DFT results

formula & space group & functional & excess of the least direct gap over the band gap by DD-r2SCANH [eV] \\
\hline
Ge$_3$MoTe$_3$O$_2$F$_{16}$ & C2 & DD-r²SCANH with spin-orbit coupling & 0.02 \\
Zn$_3$BeS$_4$ & R3m & DD-r²SCANH with spin-orbit coupling & 0.00 \\